DFT (PBE) run on aluminum gallium nitride (AlGa2N3) in P3m1 (remark: doubtful: it includes the strain energy of another functional's geometry) finished: E_form = -0.75 eV/atom
DFT-LDA run on MnFeBr4, sheet, +4% uniaxial strain in its plane, at right angles to a shortest lattice vector, other dimensions held finished: total magnetic moment per atom = 1.50 μB per atom
DFT (PBE) run on ilmenite-type ZnGeO3 in R-3 (remark: without LO-TO splitting) finished: ω_max(Γ) = 652 cm^-1
SevenNet-0 (machine-learned potential) run on HfTiSi4 in Amm2, +2% uniaxial strain along [001] finished: volume per atom = 15.7 Å3/atom
RPBE run on Ge4WZrO8 in P2/m (remark: doubtful) finished: D(E) averaged from about 0.4 eV below to about 0.4 eV above EF = 0.241 states/eV per atom
DFT (PBE) run on chromium iron ruthenium nitride (Cr2FeRuN) in P4/mmm finished: elastic stiffness constant C33 = 560.0 GPa, elastic stiffness constant C44 = 143.7 GPa
GFN1-xTB (tight binding) run on iridium cobalt silicide (IrCo3Si4) in R3, -1% biaxial strain in the (0001) plane (remark: without LO-TO splitting) finished: ω_max(Γ) = 400 cm^-1
DFT (PBE) run on La4LuSc3O12 in P-1 finished: direction-averaged hole mass mh (harmonic mean) = 1.074 m_e